{"compound": "Pb₂I₃Br", "space_group": "P3̄m1", "method": "optB88-vdW", "average volume per atom [A^3/atom]": 36.6}
{"compound": "PbNiC2O6", "space_group": "R-3m", "system": "at 7.5 GPa", "method": "HSE06", "remark": "doubtful: two programs disagree under PBEsol", "calculated E_g [eV]": 4.52}
{"compound": "HgZnSeTe", "space_group": "Cc", "method": "PET-OMAD-S (machine-learned potential)", "remark": "without LO-TO splitting", "top zone-centre optical mode [cm-1]": 213}
{"compound": "Mo₂ZnC", "space_group": "R3̄m", "method": "TM", "average volume per atom [A^3/atom]": 13.1}